Relaxed structures from a DFT study of these cases:
- MoCl5 adsorbed on hydroxylated monoclinic HfO2(-111), with 2.3 terminal OH and 2.3 bridging OH per nm²
- the reaction MoCl5 → MoCl4* + Cl* on hydroxylated monoclinic HfO2(-111), with 2.3 terminal OH and 2.3 bridging OH per nm²
- the reaction O-H* + MoCl5 → O-MoCl4* + HCl (with that O pulled off the surface) on hydroxylated monoclinic HfO2(-111), with 2.3 terminal OH and 2.3 bridging OH per nm²

They can include metastable forms and reference structures, such as a clean host or a free molecule. Learned potentials proposed many of the starting structures, and made any amorphous part.

A slab (Cl5H12Hf36MoO78, net moment 1 μB), relaxed in r2SCAN+rVV10 with the first 45 atoms held:
132
Lattice="11.8704 0 0 -4.9449 11.0328 0 0 0 30" pbc="T T F"
H 5.751 0.775 6.004
H 0.148 4.439 6
H 6.411 8.122 6.001
O 6.536 0.742 6.556
O 0.933 4.409 6.553
O 7.196 8.091 6.554
H 7.313 2.317 6.789
H 1.708 5.995 6.787
H -3.897 9.674 6.787
O 7.827 3.063 7.194
O 2.221 6.74 7.193
O -3.384 10.418 7.194
O 10.59 0.437 7.717
O 4.985 4.115 7.717
O -0.62 7.793 7.717
O 4.18 0.523 7.891
O -1.425 4.201 7.891
O 4.84 7.878 7.891
O 1.743 1.992 8.309
Hf 9.5 2.307 8.263
O 8.008 5.67 8.308
Hf 3.895 5.984 8.263
O 2.403 9.348 8.307
Hf -1.71 9.662 8.263
Hf 6.26 0.164 8.485
O 8.253 0.694 8.528
Hf 3.756 2.563 8.468
Hf 0.655 3.841 8.484
O 2.648 4.372 8.528
Hf -1.849 6.241 8.467
Hf 6.92 7.519 8.484
O -2.957 8.05 8.527
Hf 4.416 9.918 8.467
Hf 0.508 0.409 8.787
Hf 6.774 4.087 8.787
Hf 1.168 7.764 8.787
O 5.817 2.116 9.188
O 0.213 5.793 9.187
O 6.478 9.47 9.187
O -0.556 2.245 9.378
O 5.71 5.923 9.378
O 0.104 9.6 9.378
O 8.502 3.201 9.728
O 2.897 6.879 9.728
O -2.708 10.556 9.728
O 3.707 2.756 10.443
O -1.903 6.458 10.429
O 4.356 10.131 10.437
O 6.621 0.161 10.814
O 1.011 3.821 10.788
O 7.27 7.509 10.783
O 0.198 0.309 10.943
O 0.859 7.653 10.931
O 6.478 3.966 10.954
Hf 5.493 1.976 11.302
Hf -0.112 5.658 11.29
Hf 6.136 9.338 11.315
Hf 6.005 5.958 11.546
Hf 0.39 9.637 11.544
O 4.227 0.414 11.636
Hf -0.275 2.291 11.579
O -1.391 4.102 11.581
O 4.881 7.751 11.604
O 9.617 1.69 11.698
O 4.03 5.328 11.67
Hf 2.912 7.129 11.73
O -1.581 9.053 11.677
Hf -2.718 10.858 11.74
Hf 8.524 3.518 11.752
Hf 8.397 0.101 12.015
Hf 2.749 3.783 11.999
Hf -2.852 7.492 11.973
O 8.038 5.501 12.341
O 2.437 9.113 12.317
O 1.766 1.799 12.356
O 1.624 5.614 12.495
O -3.98 9.32 12.487
O 7.246 1.949 12.572
O -1.037 6.705 12.837
O 4.558 2.959 12.885
O 5.176 10.31 12.878
O -0.263 2.63 13.59
O 5.987 6.216 13.578
O 0.409 9.893 13.604
O 8.805 3.606 13.914
O 3.197 7.145 13.883
O -2.411 10.875 13.895
O 2.437 3.675 14.091
O -3.162 7.395 14.061
O 3.016 10.941 14.116
Hf 2.196 8.955 14.395
Hf 1.413 1.714 14.505
Hf 7.738 5.388 14.509
Hf 7.63 1.951 14.703
Hf 4.502 3.208 14.845
O -0.014 5.106 14.785
Hf 1.979 5.585 14.843
Hf -1.094 6.932 14.793
O 6.251 8.731 14.778
Hf -3.657 9.288 14.825
O 0.236 0.095 14.934
O 5.637 1.357 14.932
Hf 5.126 10.556 14.926
O 6.526 3.752 14.996
Hf -0.694 10.844 14.968
O 9.658 1.552 15.066
Hf -1.309 3.522 15.147
Hf 5.007 7.122 15.063
O 0.931 7.483 15.068
O 4.073 5.226 15.424
O 3.239 1.66 15.537
O -2.335 5.463 15.507
O 3.87 8.908 15.546
O -1.508 8.993 15.462
O 0.423 2.711 16.09
O 6.685 6.38 16.103
O 1.111 10.061 16.258
H 7.2 7.116 16.531
H 1.692 10.84 16.539
H 0.922 3.418 16.569
O 7.612 1.053 16.711
O 7.989 8.652 16.725
O 1.723 5.024 16.765
H 1.053 9.469 17.024
H 2.492 4.995 17.34
H -3.13 8.648 17.322
Cl 9.237 3.345 17.418
Cl 5.293 10.841 17.55
Mo 8.26 1.145 18.372
Cl 6.509 2.379 19.211
Cl 2.396 10.21 19.162
Cl 9.646 1.639 20.118

A slab (Cl5H12Hf36MoO78, net moment 1 μB), relaxed in r2SCAN+rVV10 with the first 45 atoms held:
132
Lattice="11.8704 0 0 -4.9449 11.0328 0 0 0 30" pbc="T T F"
H 5.751 0.775 6.004
H 0.148 4.439 6
H 6.411 8.122 6.001
O 6.536 0.742 6.556
O 0.933 4.409 6.553
O 7.196 8.091 6.554
H 7.313 2.317 6.789
H 1.708 5.995 6.787
H -3.897 9.674 6.787
O 7.827 3.063 7.194
O 2.221 6.74 7.193
O -3.384 10.418 7.194
O 10.59 0.437 7.717
O 4.985 4.115 7.717
O -0.62 7.793 7.717
O 4.18 0.523 7.891
O -1.425 4.201 7.891
O 4.84 7.878 7.891
O 1.743 1.992 8.309
Hf 9.5 2.307 8.263
O 8.008 5.67 8.308
Hf 3.895 5.984 8.263
O 2.403 9.348 8.307
Hf -1.71 9.662 8.263
Hf 6.26 0.164 8.485
O 8.253 0.694 8.528
Hf 3.756 2.563 8.468
Hf 0.655 3.841 8.484
O 2.648 4.372 8.528
Hf -1.849 6.241 8.467
Hf 6.92 7.519 8.484
O -2.957 8.05 8.527
Hf 4.416 9.918 8.467
Hf 0.508 0.409 8.787
Hf 6.774 4.087 8.787
Hf 1.168 7.764 8.787
O 5.817 2.116 9.188
O 0.213 5.793 9.187
O 6.478 9.47 9.187
O -0.556 2.245 9.378
O 5.71 5.923 9.378
O 0.104 9.6 9.378
O 8.502 3.201 9.728
O 2.897 6.879 9.728
O -2.708 10.556 9.728
O 3.709 2.781 10.432
O -1.893 6.471 10.437
O 4.364 10.135 10.426
O 6.614 0.174 10.794
O 1.02 3.835 10.805
O 7.3 7.516 10.807
O 0.85 7.655 10.948
O 0.2 0.292 10.956
O 6.478 3.993 10.958
Hf 5.501 1.981 11.275
Hf -0.107 5.653 11.291
Hf 6.165 9.327 11.276
O -1.391 4.081 11.511
O 4.874 7.77 11.523
O 4.213 0.413 11.554
Hf -0.287 2.292 11.585
Hf 5.987 5.99 11.593
Hf 0.375 9.656 11.59
O 9.617 1.681 11.703
Hf 8.519 3.522 11.741
O 4.027 5.353 11.72
Hf 2.905 7.195 11.726
O -1.575 9.023 11.73
Hf -2.694 10.853 11.77
Hf 8.357 0.12 11.976
Hf 2.753 3.79 11.987
Hf -2.811 7.455 12.02
O 1.748 1.792 12.346
O 2.39 9.175 12.31
O 8.029 5.514 12.376
O 1.643 5.644 12.536
O 7.228 1.973 12.55
O -3.988 9.295 12.56
O 4.528 2.896 12.845
O 5.174 10.273 12.825
O -1.08 6.502 12.876
O -0.278 2.655 13.616
O 6.02 6.374 13.621
O 0.346 10.016 13.652
O 8.875 3.561 13.829
O 3.269 7.262 13.819
O -2.356 10.884 13.905
O 2.379 3.678 14.062
O 3.034 11.023 14.056
O -2.991 7.442 14.162
Hf 2.121 9.064 14.444
Hf 1.449 1.711 14.47
Hf 7.721 5.409 14.473
Hf 7.705 2.019 14.729
Hf 2.065 5.677 14.712
O 0.869 7.445 14.679
Hf 4.527 3.218 14.769
O 6.537 3.828 14.812
Hf -3.681 9.336 14.762
Hf 5.135 10.507 14.768
O 0.231 0.084 14.934
Hf -1.025 6.695 14.892
O 6.254 8.705 14.926
O 0.109 5.026 15.098
O 9.715 1.421 15.154
O 5.767 1.495 15.181
Hf -1.384 3.395 15.218
O 4.108 5.137 15.159
Hf 4.844 7.155 15.18
Hf -0.571 11.004 15.231
O 3.253 1.747 15.466
O -2.37 5.287 15.526
O 3.878 9.07 15.557
O -1.919 9.6 16.031
O 1.088 9.876 16.048
O 0.364 2.558 16.152
O 6.564 6.271 16.188
O 2.924 6.702 16.413
O 8.631 2.976 16.465
O -3.697 8.409 16.671
H 0.367 1.958 16.91
H 8.241 3.724 16.928
H 6.409 5.648 16.905
H 2.441 7.386 16.889
H 7.504 7.801 17.023
H 1.235 9.917 16.996
Cl -0.758 7.333 17.398
Cl 4.277 0.236 17.853
Mo -2.35 9.262 17.93
Cl -3.874 10.967 18.291
Cl 8.178 7.718 19.22
Cl -1.231 9.193 19.943

A slab (Cl5H12Hf36MoO78, net moment 1 μB), relaxed in r2SCAN+rVV10 with the first 45 atoms held:
132
Lattice="11.8704 0 0 -4.9449 11.0328 0 0 0 30" pbc="T T F"
H 5.751 0.775 6.004
H 0.148 4.439 6
H 6.411 8.122 6.001
O 6.536 0.742 6.556
O 0.933 4.409 6.553
O 7.196 8.091 6.554
H 7.313 2.317 6.789
H 1.708 5.995 6.787
H -3.897 9.674 6.787
O 7.827 3.063 7.194
O 2.221 6.74 7.193
O -3.384 10.418 7.194
O 10.59 0.437 7.717
O 4.985 4.115 7.717
O -0.62 7.793 7.717
O 4.18 0.523 7.891
O -1.425 4.201 7.891
O 4.84 7.878 7.891
O 1.743 1.992 8.309
Hf 9.5 2.307 8.263
O 8.008 5.67 8.308
Hf 3.895 5.984 8.263
O 2.403 9.348 8.307
Hf -1.71 9.662 8.263
Hf 6.26 0.164 8.485
O 8.253 0.694 8.528
Hf 3.756 2.563 8.468
Hf 0.655 3.841 8.484
O 2.648 4.372 8.528
Hf -1.849 6.241 8.467
Hf 6.92 7.519 8.484
O -2.957 8.05 8.527
Hf 4.416 9.918 8.467
Hf 0.508 0.409 8.787
Hf 6.774 4.087 8.787
Hf 1.168 7.764 8.787
O 5.817 2.116 9.188
O 0.213 5.793 9.187
O 6.478 9.47 9.187
O -0.556 2.245 9.378
O 5.71 5.923 9.378
O 0.104 9.6 9.378
O 8.502 3.201 9.728
O 2.897 6.879 9.728
O -2.708 10.556 9.728
O 3.696 2.753 10.427
O -1.909 6.456 10.439
O 4.366 10.127 10.431
O 6.602 0.139 10.79
O 1.008 3.819 10.783
O 7.291 7.514 10.803
O 0.209 0.289 10.945
O 6.477 3.988 10.937
O 0.859 7.664 10.943
Hf 5.495 1.975 11.289
Hf -0.125 5.663 11.311
Hf 6.156 9.33 11.29
Hf -0.265 2.275 11.54
Hf 6.002 5.97 11.539
O 4.224 0.411 11.638
O -1.385 4.083 11.585
O 4.882 7.772 11.574
Hf 0.379 9.633 11.596
O 9.635 1.669 11.684
Hf 8.516 3.489 11.749
O 4.031 5.371 11.676
Hf 2.901 7.184 11.742
O -1.597 9.029 11.681
Hf -2.688 10.841 11.755
Hf 8.356 0.119 11.971
Hf 2.76 3.813 11.953
Hf -2.821 7.454 12.022
O 2.411 9.167 12.348
O 1.785 1.772 12.357
O 8.043 5.473 12.368
O 7.234 1.947 12.481
O 1.636 5.641 12.478
O -3.979 9.31 12.555
O 4.559 3.024 12.814
O -1.069 6.638 12.879
O 5.187 10.298 12.853
O -0.265 2.584 13.553
O 6.032 6.32 13.569
O 0.299 9.834 13.652
O 8.816 3.488 13.898
O 3.239 7.203 13.888
O 2.424 3.701 14.02
O -2.343 10.825 13.998
O 8.031 0 14.066
O -3.117 7.383 14.154
Hf 1.474 1.711 14.484
Hf 7.747 5.341 14.49
Hf 2.116 9.03 14.477
O 5.599 1.415 14.737
O 0.212 0.138 14.847
Hf 7.607 1.927 14.808
Hf 4.497 3.275 14.763
O -0.003 5.047 14.767
Hf 1.998 5.607 14.772
Hf -3.641 9.334 14.764
Hf 5.129 10.583 14.802
O 6.517 3.775 14.923
Hf -1.087 6.808 14.93
O 0.918 7.429 14.865
O 6.298 8.79 14.933
Hf -1.257 3.444 15.045
Hf 5 7.162 15.04
Hf -0.56 10.952 15.177
O 9.677 1.553 15.405
O 4.076 5.275 15.368
O 3.267 1.784 15.467
O 9.501 5.255 15.547
O 3.922 9.01 15.543
O -1.71 8.822 15.829
O 1.181 10.044 16.044
O 0.435 2.69 16.079
O 6.649 6.299 16.06
H 0.958 3.437 16.487
H 1.651 10.695 16.605
O 7.315 1.445 16.74
O 1.762 4.93 16.669
H 7.112 6.571 16.872
O -3.676 9.543 16.863
H 2.513 4.913 17.267
H 8.051 1.477 17.356
Cl -0.424 6.95 17.454
H -4.314 9.899 17.503
Cl 3.865 0.025 17.664
Mo -2.078 8.768 17.883
Cl 8.498 6.89 18.374
Cl -3.501 9.912 19.498
Cl -0.753 8.76 19.766

A slab (Cl5H12Hf36MoO78, net moment 1 μB), relaxed in r2SCAN+rVV10 with the first 45 atoms held:
132
Lattice="11.8704 0 0 -4.9449 11.0328 0 0 0 30" pbc="T T F"
H 5.751 0.775 6.004
H 0.148 4.439 6
H 6.411 8.122 6.001
O 6.536 0.742 6.556
O 0.933 4.409 6.553
O 7.196 8.091 6.554
H 7.313 2.317 6.789
H 1.708 5.995 6.787
H -3.897 9.674 6.787
O 7.827 3.063 7.194
O 2.221 6.74 7.193
O -3.384 10.418 7.194
O 10.59 0.437 7.717
O 4.985 4.115 7.717
O -0.62 7.793 7.717
O 4.18 0.523 7.891
O -1.425 4.201 7.891
O 4.84 7.878 7.891
O 1.743 1.992 8.309
Hf 9.5 2.307 8.263
O 8.008 5.67 8.308
Hf 3.895 5.984 8.263
O 2.403 9.348 8.307
Hf -1.71 9.662 8.263
Hf 6.26 0.164 8.485
O 8.253 0.694 8.528
Hf 3.756 2.563 8.468
Hf 0.655 3.841 8.484
O 2.648 4.372 8.528
Hf -1.849 6.241 8.467
Hf 6.92 7.519 8.484
O -2.957 8.05 8.527
Hf 4.416 9.918 8.467
Hf 0.508 0.409 8.787
Hf 6.774 4.087 8.787
Hf 1.168 7.764 8.787
O 5.817 2.116 9.188
O 0.213 5.793 9.187
O 6.478 9.47 9.187
O -0.556 2.245 9.378
O 5.71 5.923 9.378
O 0.104 9.6 9.378
O 8.502 3.201 9.728
O 2.897 6.879 9.728
O -2.708 10.556 9.728
O 3.702 2.763 10.438
O -1.904 6.452 10.427
O 4.357 10.121 10.435
O 6.617 0.158 10.81
O 1.013 3.819 10.787
O 7.273 7.51 10.782
O 0.201 0.301 10.937
O 6.467 3.968 10.941
O 0.868 7.666 10.946
Hf 5.485 1.98 11.296
Hf -0.107 5.658 11.29
Hf 6.155 9.329 11.293
Hf -0.27 2.277 11.548
Hf 5.997 5.957 11.546
O 4.224 0.412 11.608
O -1.381 4.092 11.584
O 4.882 7.765 11.599
Hf 0.388 9.646 11.602
O 9.615 1.683 11.683
Hf 8.521 3.515 11.735
O 4.027 5.343 11.685
Hf 2.907 7.16 11.748
O -1.572 9.045 11.708
Hf -2.696 10.856 11.755
Hf 8.372 0.109 11.987
Hf 2.752 3.79 11.994
Hf -2.848 7.478 11.975
O 8.032 5.478 12.326
O 1.761 1.792 12.357
O 2.432 9.138 12.366
O 7.236 1.963 12.544
O 1.633 5.627 12.49
O -3.965 9.318 12.495
O -1.062 6.67 12.825
O 5.204 10.347 12.843
O 4.541 2.945 12.872
O -0.286 2.557 13.572
O 5.987 6.24 13.565
O 0.434 9.987 13.653
O 8.831 3.552 13.887
O 3.202 7.19 13.911
O -2.387 10.907 13.948
O 2.421 3.677 14.074
O -3.207 7.317 14.051
O 3.071 11.013 14.091
Hf 1.452 1.691 14.509
Hf 7.744 5.384 14.493
Hf 2.153 9.015 14.478
Hf 7.626 1.977 14.681
O 0.001 5.057 14.715
O 6.271 8.732 14.735
Hf 4.495 3.234 14.832
Hf 1.987 5.601 14.823
Hf -1.112 6.887 14.784
Hf -3.606 9.27 14.789
Hf 5.162 10.547 14.81
O 6.496 3.799 14.867
O 0.246 0.087 14.984
O 5.678 1.414 15.003
Hf -1.256 3.493 15.049
Hf 5.015 7.145 15.047
O 0.908 7.46 14.98
O -1.518 8.875 15.209
Hf -0.663 10.865 15.163
O 9.652 1.524 15.314
O 4.066 5.243 15.409
O 3.252 1.705 15.529
O 3.933 8.995 15.528
O -2.332 5.348 15.552
O 0.392 2.705 16.102
O 6.696 6.375 16.092
O 1.216 10.146 16.229
H 0.917 3.444 16.52
H 7.221 7.11 16.508
O 1.679 4.956 16.714
O -3.847 8.654 16.692
O 8.019 2.65 16.798
H 8.598 1.979 17.201
H -3.108 8.717 17.306
H 7.23 2.673 17.393
H 2.388 4.996 17.361
Cl -1.217 10.364 17.674
Mo 1.331 10.283 18.04
Cl 1.796 7.99 18.116
Cl 3.587 10.776 18.215
Cl 5.791 1.622 18.312
Cl 0.709 10.079 20.233

A slab (Cl5H12Hf36MoO78, net moment 1 μB), relaxed in r2SCAN+rVV10 with the first 45 atoms held:
132
Lattice="11.8704 0 0 -4.9449 11.0328 0 0 0 30" pbc="T T F"
H 5.751 0.775 6.004
H 0.148 4.439 6
H 6.411 8.122 6.001
O 6.536 0.742 6.556
O 0.933 4.409 6.553
O 7.196 8.091 6.554
H 7.313 2.317 6.789
H 1.708 5.995 6.787
H -3.897 9.674 6.787
O 7.827 3.063 7.194
O 2.221 6.74 7.193
O -3.384 10.418 7.194
O 10.59 0.437 7.717
O 4.985 4.115 7.717
O -0.62 7.793 7.717
O 4.18 0.523 7.891
O -1.425 4.201 7.891
O 4.84 7.878 7.891
O 1.743 1.992 8.309
Hf 9.5 2.307 8.263
O 8.008 5.67 8.308
Hf 3.895 5.984 8.263
O 2.403 9.348 8.307
Hf -1.71 9.662 8.263
Hf 6.26 0.164 8.485
O 8.253 0.694 8.528
Hf 3.756 2.563 8.468
Hf 0.655 3.841 8.484
O 2.648 4.372 8.528
Hf -1.849 6.241 8.467
Hf 6.92 7.519 8.484
O -2.957 8.05 8.527
Hf 4.416 9.918 8.467
Hf 0.508 0.409 8.787
Hf 6.774 4.087 8.787
Hf 1.168 7.764 8.787
O 5.817 2.116 9.188
O 0.213 5.793 9.187
O 6.478 9.47 9.187
O -0.556 2.245 9.378
O 5.71 5.923 9.378
O 0.104 9.6 9.378
O 8.502 3.201 9.728
O 2.897 6.879 9.728
O -2.708 10.556 9.728
O 3.702 2.767 10.433
O -1.905 6.448 10.432
O 4.361 10.129 10.441
O 6.62 0.144 10.799
O 1.01 3.826 10.78
O 7.271 7.52 10.795
O 0.207 0.296 10.945
O 6.469 3.976 10.941
O 0.862 7.656 10.938
Hf 5.499 1.977 11.297
Hf -0.111 5.652 11.292
Hf 6.133 9.344 11.312
Hf -0.266 2.278 11.545
Hf 5.994 5.962 11.548
O 4.226 0.414 11.605
O -1.383 4.092 11.598
O 4.877 7.768 11.603
Hf 0.393 9.634 11.552
O 9.633 1.675 11.693
Hf 8.513 3.49 11.748
O 4.023 5.36 11.681
O -1.594 9.039 11.676
Hf -2.691 10.861 11.745
Hf 2.903 7.171 11.755
Hf 8.376 0.106 12.017
Hf 2.757 3.799 11.98
Hf -2.848 7.469 11.975
O 1.777 1.799 12.349
O 8.032 5.478 12.335
O 2.42 9.145 12.366
O 7.244 1.945 12.51
O 1.627 5.627 12.496
O -3.978 9.311 12.536
O 4.549 3.002 12.843
O -1.061 6.68 12.843
O 5.201 10.317 12.893
O -0.256 2.581 13.562
O 5.995 6.257 13.582
O 0.352 9.879 13.587
O 8.806 3.55 13.902
O 3.199 7.181 13.919
O -2.381 10.885 13.905
O 2.434 3.672 14.078
O -3.184 7.343 14.082
O 3.075 11.002 14.112
Hf 1.476 1.7 14.502
Hf 7.747 5.352 14.479
Hf 2.123 9.029 14.513
O 5.591 1.388 14.742
O -0.008 5.083 14.737
Hf -3.629 9.313 14.712
Hf 7.592 1.932 14.798
Hf 4.496 3.216 14.806
Hf 1.987 5.605 14.813
Hf -1.108 6.886 14.805
O 0.256 0.104 14.906
O 6.285 8.753 14.883
Hf 5.137 10.573 14.914
Hf -1.258 3.479 15.026
O 6.507 3.769 14.962
O 0.893 7.452 15.009
Hf 4.997 7.14 15.072
Hf -0.596 10.836 15.057
O 9.658 1.607 15.327
O 4.066 5.247 15.417
O -1.609 8.92 15.443
O 3.264 1.675 15.562
O -2.344 5.352 15.566
O 3.898 8.969 15.551
O 0.414 2.712 16.084
O 6.695 6.293 16.079
O 1.072 10.066 16.103
H 0.927 3.449 16.511
H 1.593 10.809 16.509
O 7.324 1.333 16.716
O 1.696 5.006 16.729
H 7.177 6.889 16.667
O -3.78 8.879 16.872
H -2.841 8.693 17.048
H 8.085 1.272 17.301
H 2.459 4.984 17.313
Cl 5.547 10.855 17.578
Cl 1.765 0.318 18.306
Cl 5.746 7.848 18.543
Mo 7.299 9.564 18.664
Cl -3.007 8.209 19.643
Cl 6.588 10.366 20.664

A slab (H12Hf36O78), relaxed in r2SCAN+rVV10 with the first 45 atoms held:
126
Lattice="11.8704 0 0 -4.9449 11.0328 0 0 0 30" pbc="T T F"
H 5.751 0.775 6.004
H 0.148 4.439 6
H 6.411 8.122 6.001
O 6.536 0.742 6.556
O 0.933 4.409 6.553
O 7.196 8.091 6.554
H 7.313 2.317 6.789
H 1.708 5.995 6.787
H -3.897 9.674 6.787
O 7.827 3.063 7.194
O 2.221 6.74 7.193
O -3.384 10.418 7.194
O 10.59 0.437 7.717
O 4.985 4.115 7.717
O -0.62 7.793 7.717
O 4.18 0.523 7.891
O -1.425 4.201 7.891
O 4.84 7.878 7.891
O 1.743 1.992 8.309
Hf 9.5 2.307 8.263
O 8.008 5.67 8.308
Hf 3.895 5.984 8.263
O 2.403 9.348 8.307
Hf -1.71 9.662 8.263
Hf 6.26 0.164 8.485
O 8.253 0.694 8.528
Hf 3.756 2.563 8.468
Hf 0.655 3.841 8.484
O 2.648 4.372 8.528
Hf -1.849 6.241 8.467
Hf 6.92 7.519 8.484
O -2.957 8.05 8.527
Hf 4.416 9.918 8.467
Hf 0.508 0.409 8.787
Hf 6.774 4.087 8.787
Hf 1.168 7.764 8.787
O 5.817 2.116 9.188
O 0.213 5.793 9.187
O 6.478 9.47 9.187
O -0.556 2.245 9.378
O 5.71 5.923 9.378
O 0.104 9.6 9.378
O 8.502 3.201 9.728
O 2.897 6.879 9.728
O -2.708 10.556 9.728
O 3.709 2.789 10.444
O -1.885 6.48 10.435
O 4.364 10.144 10.424
O 6.623 0.181 10.788
O 1.03 3.843 10.82
O 7.284 7.509 10.785
O 0.203 0.311 10.946
O 0.858 7.648 10.948
O 6.464 3.976 10.956
Hf 5.496 1.98 11.284
Hf -0.106 5.659 11.295
Hf 6.165 9.327 11.272
O 4.21 0.408 11.533
O -1.388 4.095 11.513
O 4.876 7.763 11.528
Hf 0.388 9.651 11.538
Hf -0.281 2.302 11.596
Hf 5.982 5.973 11.587
O 9.627 1.69 11.716
Hf 8.517 3.526 11.738
O 4.018 5.335 11.724
Hf 2.916 7.179 11.737
O -1.562 9.03 11.746
Hf -2.705 10.852 11.761
Hf 8.364 0.126 11.979
Hf 2.753 3.775 12.026
Hf -2.854 7.478 11.99
O 8.022 5.506 12.33
O 2.419 9.164 12.303
O 1.748 1.79 12.369
O -3.984 9.312 12.503
O 7.241 1.977 12.559
O 1.637 5.637 12.577
O 5.188 10.289 12.816
O 4.515 2.85 12.887
O -1.087 6.564 12.876
O -0.254 2.705 13.624
O 5.99 6.315 13.609
O 0.455 10.101 13.558
O 8.904 3.605 13.833
O 3.296 7.266 13.833
O -2.38 10.893 13.919
O 2.391 3.649 14.128
O -3.171 7.381 14.088
O 3.066 11.03 14.067
Hf 2.184 9.071 14.436
Hf 1.468 1.71 14.498
Hf 7.735 5.415 14.458
Hf 7.725 2.034 14.735
O 0.906 7.503 14.719
Hf 4.546 3.162 14.824
O 6.531 3.798 14.788
Hf 2.062 5.687 14.755
Hf -1.076 6.921 14.816
Hf -3.596 9.295 14.84
Hf 5.18 10.524 14.756
O 6.27 8.709 14.92
O 0.259 0.09 14.961
Hf -0.574 10.821 15.071
O 5.804 1.411 15.235
O 9.734 1.453 15.185
Hf -1.352 3.506 15.203
O 0.126 5.128 15.199
O 4.126 5.101 15.2
Hf 4.898 7.129 15.187
O -1.477 8.936 15.348
O 3.293 1.616 15.547
O -2.334 5.43 15.528
O 3.906 9.092 15.575
O 1.068 9.876 16.135
O 0.344 2.57 16.183
O 6.676 6.296 16.155
O 8.647 3.078 16.45
O 2.968 6.728 16.432
H 7.229 6.97 16.584
H 1.584 10.495 16.661
H 0.129 1.847 16.782
H 2.521 7.476 16.842
O -3.666 8.995 16.829
H 8.208 3.832 16.861
H 7.381 9.175 17.289

A slab (Cl4H11Hf36MoO78, net moment 1 μB), relaxed in r2SCAN+rVV10 with the first 45 atoms held:
130
Lattice="11.8704 0 0 -4.9449 11.0328 0 0 0 30" pbc="T T F"
H 5.751 0.775 6.004
H 0.148 4.439 6
H 6.411 8.122 6.001
O 6.536 0.742 6.556
O 0.933 4.409 6.553
O 7.196 8.091 6.554
H 7.313 2.317 6.789
H 1.708 5.995 6.787
H -3.897 9.674 6.787
O 7.827 3.063 7.194
O 2.221 6.74 7.193
O -3.384 10.418 7.194
O 10.59 0.437 7.717
O 4.985 4.115 7.717
O -0.62 7.793 7.717
O 4.18 0.523 7.891
O -1.425 4.201 7.891
O 4.84 7.878 7.891
O 1.743 1.992 8.309
Hf 9.5 2.307 8.263
O 8.008 5.67 8.308
Hf 3.895 5.984 8.263
O 2.403 9.348 8.307
Hf -1.71 9.662 8.263
Hf 6.26 0.164 8.485
O 8.253 0.694 8.528
Hf 3.756 2.563 8.468
Hf 0.655 3.841 8.484
O 2.648 4.372 8.528
Hf -1.849 6.241 8.467
Hf 6.92 7.519 8.484
O -2.957 8.05 8.527
Hf 4.416 9.918 8.467
Hf 0.508 0.409 8.787
Hf 6.774 4.087 8.787
Hf 1.168 7.764 8.787
O 5.817 2.116 9.188
O 0.213 5.793 9.187
O 6.478 9.47 9.187
O -0.556 2.245 9.378
O 5.71 5.923 9.378
O 0.104 9.6 9.378
O 8.502 3.201 9.728
O 2.897 6.879 9.728
O -2.708 10.556 9.728
O 3.708 2.782 10.432
O -1.886 6.481 10.439
O 4.374 10.152 10.419
O 6.613 0.176 10.793
O 1.023 3.84 10.807
O 7.299 7.526 10.801
O 0.206 0.297 10.958
O 6.469 3.986 10.952
O 0.848 7.654 10.952
Hf 5.504 1.986 11.277
Hf -0.107 5.659 11.301
Hf 6.159 9.329 11.267
O 4.213 0.411 11.547
O -1.393 4.089 11.491
O 4.873 7.763 11.484
Hf -0.28 2.301 11.596
Hf 5.983 5.987 11.585
Hf 0.379 9.655 11.59
O 9.637 1.678 11.731
Hf 8.52 3.526 11.738
O 4.029 5.348 11.719
Hf 2.91 7.192 11.728
O -1.575 9.028 11.751
Hf -2.684 10.863 11.762
Hf 8.358 0.122 11.968
Hf 2.756 3.793 11.991
Hf -2.828 7.451 12.004
O 1.764 1.793 12.35
O 8.021 5.508 12.342
O 2.405 9.178 12.289
O 7.242 1.975 12.541
O 1.641 5.644 12.541
O -3.977 9.31 12.553
O 4.515 2.878 12.846
O 5.135 10.2 12.819
O -1.096 6.528 12.901
O -0.243 2.761 13.608
O 6.018 6.408 13.604
O 0.39 10.037 13.64
O 8.909 3.587 13.823
O 3.299 7.264 13.81
O -2.301 10.878 13.959
O 8.009 0.006 14.052
O 2.393 3.683 14.073
O -3.121 7.42 14.12
Hf 2.178 9.061 14.42
Hf 1.475 1.742 14.466
Hf 7.727 5.42 14.463
O 0.205 0.131 14.554
O 0.89 7.478 14.641
Hf 7.722 2.034 14.721
O 6.53 3.806 14.709
Hf 2.057 5.695 14.719
Hf -3.658 9.37 14.68
Hf 5.156 10.542 14.747
Hf 4.535 3.215 14.774
Hf -1.05 6.85 14.885
O 6.344 8.756 15.085
O 5.776 1.455 15.167
O 9.735 1.451 15.174
Hf -1.358 3.478 15.196
O 0.117 5.103 15.152
O 4.12 5.14 15.152
Hf 4.888 7.139 15.2
Hf -0.532 10.955 15.231
O 3.284 1.719 15.494
O -2.348 5.383 15.519
O 3.927 9.06 15.531
O -1.708 8.928 15.695
O 1.17 9.879 16.035
O 0.364 2.54 16.132
O 6.596 6.195 16.131
O 8.601 3.052 16.432
O 2.938 6.719 16.406
H 7.136 6.678 16.778
H 0.358 1.999 16.928
H 8.162 3.786 16.874
H 2.466 7.414 16.877
H 1.346 9.906 16.977
Cl -3.872 10.362 17.242
O -3.345 7.507 17.52
Cl -0.279 7.189 17.617
Mo -2.138 8.658 17.697
Cl -0.781 10.911 17.81
Cl -2.039 8.87 19.981
